Calculated properties

Crystal; Space group; Case; Method; Remark; Result
gaseous Rh(NH2)Cl2; -; -; ωB97X-D3(BJ); -; dipole moment 2.12 D
cubic Y2O3; Ia-3; Al on Y's site next to Al on Y's site, charge +1, spin 1/2, on the Y site with 6 O at a mean 2.28 Å and the Y site with 6 O at a mean 2.28 Å, about C1 symmetry, nucleus: Y with 6 O at 2.22 to 2.38 Å, 4.68 Å from the atom with the most spin; DD-PBE0 on HSE06 geometries; "a lower, rearranged state exists; the isotropic part lacks core polarization"; "isotropic ⁸⁹Y hyperfine coupling a -1.85 MHz; axial ⁸⁹Y hyperfine coupling b (A∥ = a + 2b) -0.79 MHz"
an extra Cl atom in amorphous W4N; -; mean over cells, at the most stable site; r²SCAN; "a most stable site has a host atom moved to another place, and a lower one may have been missed; a learned potential made the glass"; "distance from Cl to the nearest host atom 2.39 Å; coordination number of Cl 7.3"
rutile TiO2; No. 136; Os on the Ti site, net spin 3 μB at charge +1 and 2 μB at charge 0; HSE; "depends on the cell's size; such energies were too low in their lab check"; "vertical emission energy if radiative (electron capture at charge +1) 0.23 eV; vertical photoionization energy (electron release from charge 0) 2.03 eV"
reaction Rh(EtCp)(cod)* → Rh(cyclo[CH2CH2CHCHCH2CHCHCH])(EtCp)* + H* on Rh(211) precovered with 7.9 NH per nm²; -; 1.78 nm² cell, cod: 1,5-cyclooctadiene; harmonic transition-state theory on RPBE//rev-vdW-DF2; "may be too fast, as any rise to the separated fragments isn't counted; the reactant is unbound in this method, so this means little"; "log10 of the forward rate constant in s⁻¹ (200 °C) -1.2; log10 of the forward rate constant in s⁻¹ (300 °C) 1.2; log10 of the forward rate constant in s⁻¹ (400 °C) 2.9"
C; Fd-3m; Sn on C's site next to a vacancy of C, charge +1, spin 1/2, about C2h symmetry, nucleus: C with 4 C at 1.51 to 1.56 Å, 1.51 Å from the atom with the most spin, mean of 4 alike; DD-PBE0 on HSE06 geometries; -; "isotropic ¹³C hyperfine coupling a -8.12 MHz; axial ¹³C hyperfine coupling b (A∥ = a + 2b) 1.52 MHz; net spin on the atom (in its Voronoi cell) 0.004 electrons"
amorphous In-Ga-Zn oxide (In:Ga:Zn = 3:2:1); -; "Ga atom (neighbours O at 1.83, 1.86 and 1.89 Å; H at 1.63 Å; nearest metal Zn at 3.22 Å; 1.63 Å from the defect) at an O vacancy holding one H (charge -1; as H on metal; the missing O was bonded to 1 In, 1 Ga and 1 Zn; nearest metals Zn at 1.9 Å, Ga at 1.9 Å, In at 2.2 Å, Ga at 3.2 Å and In at 3.7 Å)"; r²SCAN; "not checked against measurements; a learned potential made the glass; metals trap two of the electrons, and in HSE06 such forms are almost never as stable as charge +1; without the cell's charged background, about 0.2 eV higher per unit of positive charge; with the core hole its sign may differ"; "initial-state Ga 1s binding-energy shift (relative to its element's mean in the defect-free film) 0.51 eV; initial-state Ga 1s binding-energy shift (relative to the same atom without the defect) 0.67 eV"
gas-phase oxidative addition Ru(chd)(CO)2 + PH3 → RuH(PH2)(chd)(CO)2; -; chd: 1,3-cyclohexadiene; PW6B95-D3(BJ)//ωB97X-D3(BJ); the same calculation in ωB97M-V missed its lab check on activation energies; transition-state enthalpy at 298 K (relative to the separated reactants, singlet path, step 2 of 2) -44.8 kJ/mol
gaseous Sb(NMe2)3; -; name: tris(dimethylamido)antimony; binary-encounter-Bethe (BEB) theory on Hartree-Fock orbitals with an ωB97M-V threshold; not checked against measurements; total electron-impact ionization cross section at 8 eV 0.0805 Å²
clean rutile GeO2(110) surface after O → 2 Cl exchange at 1.9 O sites per nm²; -; reaction O(surface) + Cl2(g) → 2 Cl(surface) + 1/2 O2(g), 1.07 nm² cell; r2SCAN+rVV10; "not checked against measurements; sensitive to the slab's thickness"; mean reaction energy (from zero up to this coverage) -0.69 eV
amorphous In3GaZn2O8 capped with amorphous HfO2; -; "O atom (bonded to 1 W at 1.78 Å and 1 Ga at 1.90 Å with an angle of 133°; bonded to the added W; 2.4 Å into the amorphous In3GaZn2O8 from the interface) at W on In's site with added H (charge +4; 4.5 Å into the amorphous In3GaZn2O8 from the interface) in a stack"; r2SCAN ΔSCF on HSE06 geometries; "atoms' shifts narrowly missed their lab check; one small model of the interface; includes a wider rearrangement of the stack"; core-level O 1s binding-energy shift (relative to the same atom without the defect) 1.64 eV
gaseous As(O)H2; -; name: dihydridooxoarsenic; G0W0@ωB97X-D3(BJ)//ωB97X-D3(BJ); not checked against measurements; "binding energy of occupied level 1 (counted from the highest, with levels of like energy grouped) 10.2 eV; binding energy of occupied level 2 (counted from the highest, with levels of like energy grouped) 10.9 eV; binding energy of occupied level 3 (counted from the highest, with levels of like energy grouped) 11.3 eV; binding energy of occupied level 4 (counted from the highest, with levels of like energy grouped) 11.5 eV; binding energy of occupied level 5 (counted from the highest, with levels of like energy grouped) 13.1 eV; binding energy of occupied level 6 (counted from the highest, with levels of like energy grouped) 13.5 eV"